HSE06 ΔSCF on r²SCAN geometries predicts that an O atom (neighbours Ga at 1.86 Å (which has 3 O), In at 2.10 Å (6 O), In at 2.25 Å (6 O); 2.81 Å from the defect) at interstitial H (charge -1; as H on metal; nearest metals Ga at 1.6 Å, Zn at 2.9 Å, Ga at 3.2 Å, In at 3.2 Å and Ga at 3.3 Å) in glassy InGaZnO4 (remark: not checked against measurements; a learned potential made the glass; usually not the lowest form at this charge; without the cell's charged background, about 0.2 eV higher per unit of positive charge) has an E_B(O 1s) − ⟨E_B(O 1s, defect-free film)⟩ of -0.64 eV.
PBEsol ΔSCF on r²SCAN+rVV10 geometries gives an O atom (in CH2O2; bonded to C, and to Si of the surface) of reacted HCOOH (turned into C2H5O2 (with CH3 from the slab, on Si)) on amorphous SiO2 with 2.1 OSiMe3 and 2.1 OH per nm² (areal coverage of 0.69 per square nanometer) (remark: not checked against measurements; one small patch, and a learned potential made the glass; the surface is metastable, as it has a lower form; other products may be lower) an O 1s binding energy shift relative to O bonded to C in gas-phase HCOOH of -2.28 eV.
LAK ΔSCF on r²SCAN geometries gives an O atom (neighbours In at 2.10 Å (which has 5 O), In at 2.12 Å (6 O), In at 2.26 Å (6 O), In at 2.28 Å (5 O); 3.62 Å from the defect) at interstitial H (charge -1; as H on metal; nearest metals Zn at 1.7 Å, In at 2.1 Å, Ga at 2.2 Å, In at 3.2 Å and In at 3.7 Å) in non-crystalline In–Ga–Zn oxide with [In]:[Ga]:[Zn] = 4:1:1 (remark: not checked against measurements; a learned potential made the glass; usually not the lowest form at this charge; includes a lasting rearrangement of the glass; without the cell's charged background, about 0.2 eV higher per unit of positive charge) an E_B(O 1s) − ⟨E_B(O 1s, defect-free film)⟩ of 0.05 eV.
r²SCAN ΔSCF gives an O atom (of a hydroxyl; neighbours Zn at 2.10 Å (which has 4 O), In at 2.16 Å (6 O), In at 2.25 Å (6 O); H at 0.989 Å; 0.99 Å from the defect) at interstitial H (charge +1; as a hydroxyl; nearest metals Zn at 2.4 Å, Zn at 2.5 Å, Ga at 2.6 Å, In at 2.7 Å and In at 2.8 Å) in non-crystalline In–Ga–Zn oxide with [In]:[Ga]:[Zn] = 4:2:3 (remark: a learned potential made the glass; without the cell's charged background, about 0.2 eV higher per unit of positive charge) an E_B(O 1s) − ⟨E_B(O 1s, defect-free film)⟩ of 1.19 eV.
HSE06 ΔSCF on r²SCAN geometries gives the O atom (of those within 4 Å) whose 1s level changes most at interstitial H (charge -1) in amorphous In-Ga-Zn oxide (In:Ga:Zn = 2:1:1) (remark: not checked against measurements; a learned potential made the glass; without the cell's charged background, about 0.2 eV higher per unit of positive charge; some sites include a lasting rearrangement of the glass; most sites probably have a lower form) an avg. ΔBE(O 1s) (3 sites bonded to 1 In + 1 Ga + 1 Zn, vs. mean O BE of the defect-free film) of -0.31 eV.
LAK ΔSCF on r²SCAN geometries predicts that an O atom (neighbours Ga at 1.89 Å (which has 4 O), Ga at 1.90 Å (3 O), Zn at 2.05 Å (4 O), Zn at 2.37 Å (4 O); 2.36 Å from the defect) at an O vacancy (charge 0; the missing O was bonded to 1 In, 1 Ga and 2 Zn; nearest metals Ga at 1.7 Å, In at 1.9 Å, Zn at 2.4 Å, Zn at 2.9 Å and Zn at 2.9 Å) in amorphous In-Ga-Zn oxide (In:Ga:Zn = 3:1:2) (remark: not checked against measurements; a learned potential made the glass; includes a lasting rearrangement of the glass) has an E_B(O 1s) − ⟨E_B(O 1s, defect-free film)⟩ of 0.58 eV.
r²SCAN ΔSCF gives interstitial H next to interstitial O in zinc-blende SiGe [F-43m] (an ordered alloy, charge -1, atom: O with 1 Si at 1.64 Å and 1 Ge at 1.83 Å, part of the defect) (remark: such values missed their lab check; one k-point can split like atoms by about 0.3 eV) an O 1s binding energy minus that of interstitial oxygen in charge state 0 of -0.50 eV, an O 1s BE shift due to initial-state effects, relative to the O_i defect at q = 0 of -0.32 eV and a core-hole screening contribution to the O 1s binding-energy shift with respect to the oxygen interstitial with charge 0 of -0.18 eV.
HSE06 ΔSCF on r²SCAN geometries predicts that an O atom (neighbours In at 2.17 Å (which has 5 O), In at 2.18 Å (7 O), In at 2.23 Å (5 O), In at 2.32 Å (6 O); 2.79 Å from the defect) at an O vacancy holding one H (charge +1; as H on metal; the missing O was bonded to 3 In; nearest metals In at 2.1 Å, In at 2.2 Å, In at 2.3 Å, In at 3.5 Å and In at 3.8 Å) in non-crystalline In–Ga–Zn oxide with [In]:[Ga]:[Zn] = 10:1:1 (remark: not checked against measurements; a learned potential made the glass; without the cell's charged background, about 0.2 eV higher per unit of positive charge) has an E_B(O 1s) − ⟨E_B(O 1s, defect-free film)⟩ of 0.16 eV.
HSE06 ΔSCF gives an O atom (bonded to 3 Al at 1.77 to 1.94 Å; 4.7 Å from the defect's centre; 3.6 Å into the amorphous Al2O3 from the interface) at an O vacancy with added 2 H (charge +4; 0.1 Å into the amorphous InGaZn4O7 from the interface) in a stack of all-amorphous Al2O3-on-InGaZn4O7 stack (remark: atoms' shifts narrowly missed their lab check; one small model of the interface; includes a wider rearrangement of the stack; the passivant doesn't stay bonded at the defect; includes this model's interface dipole) an O 1s chemical shift from the average binding energy in the bulk-like region of the amorphous InGaZn4O7 in the absence of the defect of 1.35 eV.